Calculated properties

monoclinic C4 Hf7 O2 S2 Zr1 (No. 6) | DFT (PBEsol) | computed band gap: 0.0 eV
tetragonal Mo3 Nb2 Ti1 (No. 123), (101) surface, t$_{film}$ = 12.0 Å | DFT (PBEsol) | DOS within ~0.2 eV of E$_F$: 1.116 states/eV per atom
Fe3Ge (Pm-3m), (311) surface, 6.5 Å film | DFT (PBEsol) | DOS within ~0.2 eV of E$_F$: 0.719 states/eV per atom | spin polarisation in the vicinity of the Fermi level: -36.17 % | maximum site-projected spin moment: 2.601 μ_B
cubic Ru2 V1 Zn1 (No. 225), (110) surface, t$_{film}$ = 6.3 Å | DFT (PBEsol) | DOS within ~0.2 eV of E$_F$: 0.757 states/eV per atom
monoclinic Mg4 Ni5 Sn6 (No. 8), neutral magnesium vacancy (site 3 of 4), 45-site supercell | hybrid DFT (HSE06) | DOS within ~0.4 eV of E$_F$: 0.371 states/eV per atom
Sc2IrCu (Fm-3m), neutral Cu vacancy, 32-atom cell, from the pure elements | PET-OMat-S (machine-learned potential) | E$_f$: 0.5 eV
tetragonal Rh1 V2 W1 (No. 123), (110) surface, t$_{film}$ = 8.6 Å | DFT (PBEsol) | surface energy per unit area: 2.8 J/m²
orthorhombic Au1 Ca1 Si3 Sr1 (No. 69), neutral calcium vacancy, 24-site supercell | rev-vdW-DF2 | DOS within ~0.4 eV of E$_F$: 0.298 states/eV per atom
Ba1 Mg1, film, in (101) orientation,, about 12 Å thick, with lanthanum in place of the outermost barium | hybrid DFT (HSE06) | computed band gap: 0.0 eV
monoclinic Al2 Ga2 In3 Sb7 (No. 8), neutral indium vacancy (site 2 of 3), 42-site supercell | DFT (r2SCAN) (remark: doubtful: the moment doesn't fit the electron count, so bands are partly filled on this k-mesh) | net μ$_{spin}$ per cell: 0.773 μ_B | maximum site-projected spin moment: 0.164 μ_B
cubic Ni4 Pd1 Ti1 (No. 216) | hybrid DFT (HSE06) | DOS within ~0.4 eV of E$_F$: 0.524 states/eV per atom
orthorhombic Bi3 In1 Se6 (No. 36), (100) surface, t$_{film}$ = 11.5 Å | hybrid DFT (HSE06) | average nearest-neighbor distance ⟨d$_{NN}$⟩: 2.638 Å | geometric slab thickness excluding atomic radii: 10.67 Å | minimum distance between any two atoms: 2.571 Å
trigonal Hf1 N1 Sc1 (No. 156) | DFT (PBEsol) | C13: 66.96 GPa | C33: 252.8 GPa | C44: 11.82 GPa | Poisson's ratio from the Hill-averaged bulk and shear moduli: 0.359
cubic Ga1 Ir2 Zn1 (No. 225), germanium substituting for gallium, 1 of 8 replaced | AM05 | DOS within ~0.4 eV of E$_F$: 0.279 states/eV per atom
orthorhombic Ag3 Al2 Ga1 (No. 59) | DFT (r2SCAN) | heat of formation: 0.0 eV per atom
BaSrIrGa (R3m), (11-20) surface, 6.5 Å film | HSEsol+SOC (remark: doubtful: it includes the strain energy of another functional's geometry) | surface energy per unit area: 0.7 J/m²
cubic Au2 Cs1 Rb1 (No. 225), barium substituting for cesium, 1 of 8 replaced | hybrid DFT (HSE06) | computed maximum gap around the Fermi energy: 0.677 eV | computed energy gap between occupied and unoccupied states: 0.000 eV
tetragonal N2 Ti1 Zr1 (No. 141), (001) surface, t$_{film}$ = 10.9 Å | DFT (PBEsol) | surface energy per unit area: 1.5 J/m²
rhombohedral S1 Se1 Sn1 Zn1 (No. 160), 2D sheet, 1-layer | rSCAN (remark: doubtful: it includes the strain energy of another functional's geometry) | heat of formation: -0.6 eV per atom
tetragonal Al2 Fe1 (No. 123), zinc substituting for iron, 1 of 8 replaced | MACE-MPA-0 (machine-learned potential) | ΔE$_{sub}$: 1.3 eV
cubic Al1 Pd1 Ti1 Zn1 (No. 216) | PET-OMAD-S (machine-learned potential) | V/N: 15 A^3/atom
Sc3Ni2Ga (P4/mmm), (110) surface, 6.7 Å film | DFT (LDA) (remark: doubtful: it includes the strain energy of another functional's geometry) | surface energy per unit area: 1.6 J/m²
monoclinic As2 Ga1 In5 N4 (No. 8), neutral lithium in an interstitial position, 24-atom supercell, referenced to the pure elements | hybrid DFT (HSE06) (remark: doubtful: it includes the strain energy of another functional's geometry) | E$_f$: 0.0 eV
tetragonal Ge1 La2 Ni4 Sb3 (No. 115), bismuth substituting for antimony (4-fold site), 1 of 12 replaced | hybrid DFT (HSE06) | DOS within ~0.4 eV of E$_F$: 0.393 states/eV per atom
hexagonal Ge1 In1 N2 Ti4 (No. 187), (11$\bar{2}$0) surface, t$_{film}$ = 6.0 Å | DFT (r2SCAN) | DOS within ~0.2 eV of E$_F$: 0.527 states/eV per atom
monoclinic Al6 In2 Sb7 Sn1 (No. 5), near pair | DFT (r2SCAN) | pair interaction energy E$_{int}$ (negative values indicate attraction): -0.032 eV
Sc2TeSe (P-6m2), (11-20) surface, 9.7 Å film | hybrid DFT (HSE06) (remark: doubtful: it includes the strain energy of another functional's geometry) | surface energy per unit area: 0.8 J/m²
tetragonal Al2 Ru3 Ta1 (No. 123), (110) surface, t$_{film}$ = 4.3 Å | HISS+SOC | DOS within ~0.2 eV of E$_F$: 0.544 states/eV per atom
trigonal Ni3 Zn2 Zr1 (No. 164), indium substituting for zinc (next to 8 Ni), 6.25% In-doped | DFT (r2SCAN) | DOS within ~0.4 eV of E$_F$: 0.623 states/eV per atom
Sc5AuCu4 (P4/mmm), (110) surface, 9.2 Å film | DFT (PBEsol) | surface energy per unit area: 1.4 J/m²
trigonal Pt3 S1 Se7 Sn1 (No. 156), neutral selenium vacancy (site 4 of 7), 36-site supercell | HSE06+D3(BJ) | DOS within ~0.4 eV of E$_F$: 0.150 states/eV per atom
monoclinic As1 Mo1 P1 (No. 12), (110) surface, t$_{film}$ = 8.9 Å | HSE12 | work function Φ: 4.9 eV